Formula  Case  Method  Remark  Result
bare TiN(100) surface  N atom (in C4H12NSi; bonded to 2 C and Si, and to Ti of the surface) of the adsorbed product of the step SiMe2(NMe2)2 → SiMe2(NMe2)* + NMe2*, coverage 0.86 per nm²  r2SCAN ΔSCF on r2SCAN+rVV10 geometries  not checked against measurements; the product may have lower forms  initial-state part of the N 1s shift (relative to N bonded to 2 C and Si in gaseous SiMe2(NMe2)2, after adding the adsorbate-free surface's work function) 0.71 eV
H/Ru(0001) (1 ML, fcc hollow)  N atom (bonded to 3 C; one of 2 alike) of intact adsorbed 1,3-dimethylimidazol-2-ylidene, coverage 0.99 per nm²  r2SCAN ΔSCF on r2SCAN+rVV10 geometries  not checked against measurements; at best metastable, as a reacted form is lower  initial-state part of the N 1s shift (relative to N bonded to 3 C in gaseous IMe, after adding the adsorbate-free surface's work function) 2.13 eV